Simulation summary

When LiCuSb in #186 is calculated with DFT (r2SCAN), the ρph(300 K) along the best-conducting direction (r2SCAN) is 18.07 μΩ·cm.

When Li2PdAg2 in #166 is calculated with DFT (r2SCAN), the ρph(300 K) along the best-conducting direction (r2SCAN) is 2.61 μΩ·cm, the ratio of the largest to the smallest principal resistivity calculated with r2SCAN is 5.82, the ρph(77 K) from Ziman's formula with r2SCAN is 0.61 μΩ·cm, the temperature coefficient of resistivity (TCR) due to electron-phonon scattering at 300 K, calculated with r2SCAN is 0.368 % per K, the Drude scattering time τ at 300 K is 27.3 fs and the Drude plasma frequency calculated with r2SCAN is 7.05 eV.

We ran DFT (r2SCAN) on Zr3AlC3 in #194 and found that its ρph(300 K) along the best-conducting direction (r2SCAN) is 20.93 μΩ·cm, its ratio of the largest to the smallest principal resistivity calculated with r2SCAN is 4.83, its ρph(77 K) from Ziman's formula with r2SCAN is 2.16 μΩ·cm, its temperature coefficient of resistivity (TCR) due to electron-phonon scattering at 300 K, calculated with r2SCAN is 0.453 % per K, its τ_Drude (300 K, r2SCAN) is 15.3 fs and its Drude plasma frequency calculated with r2SCAN is 3.36 eV.

We ran DFT (r2SCAN) on Tm2RuIr3 in #194 and found that its ρph(300 K) along the best-conducting direction (r2SCAN) is 28.93 μΩ·cm.

We ran DFT (r2SCAN) on PdAs3 in #204 and found that its ρph(300 K) along the best-conducting direction (r2SCAN) is 63.28 μΩ·cm, its ratio of the largest to the smallest principal resistivity calculated with r2SCAN is 1.00, its ρph(77 K) from Ziman's formula with r2SCAN is 9.98 μΩ·cm, its temperature coefficient of resistivity (TCR) due to electron-phonon scattering at 300 K, calculated with r2SCAN is 0.362 % per K, its τ_Drude (300 K, r2SCAN) is 7.1 fs and its Drude plasma frequency calculated with r2SCAN is 3.29 eV.

We ran DFT (r2SCAN) on VCr2Si6 in #139 and found that its ρph(300 K) along the best-conducting direction (r2SCAN) is 23.78 μΩ·cm, its ratio of the largest to the smallest principal resistivity calculated with r2SCAN is 5.61, its ρph(77 K) from Ziman's formula with r2SCAN is 2.14 μΩ·cm, its phonon-limited TCR at 300 K is 0.437 % per K, its τ_Drude (300 K, r2SCAN) is 22.6 fs and its Drude plasma frequency calculated with r2SCAN is 2.57 eV.

We ran DFT (r2SCAN) on Re2OsB6 in #194 and found that its ρph(300 K) along the best-conducting direction (r2SCAN) is 4.65 μΩ·cm, its ratio of the largest to the smallest principal resistivity calculated with r2SCAN is 2.55, its phonon-limited electrical resistivity at 77 K from the Ziman formula is 0.73 μΩ·cm, its temperature coefficient of resistivity (TCR) due to electron-phonon scattering at 300 K, calculated with r2SCAN is 0.438 % per K, its τ_Drude (300 K, r2SCAN) is 25.1 fs and its Drude plasma frequency calculated with r2SCAN is 5.00 eV.

When hexagonal WC in P-6m2 is calculated with DFT (r2SCAN), the ρph(300 K) along the best-conducting direction (r2SCAN) is 12.70 μΩ·cm, the ratio of the largest to the smallest principal resistivity calculated with r2SCAN is 1.01, the ρph(77 K) from Ziman's formula with r2SCAN is 0.82 μΩ·cm, the temperature coefficient of resistivity (TCR) due to electron-phonon scattering at 300 K, calculated with r2SCAN is 0.527 % per K, the τ_Drude (300 K, r2SCAN) is 39.0 fs and the Drude plasma frequency calculated with r2SCAN is 3.13 eV.